Simulation summary

MnVZr (Imma)
functional: PBEsol
energy of formation: -0.20 eV per atom

B2LiNaO4 (I-4)
functional: PBEsol
calculated band gap: 6.59 eV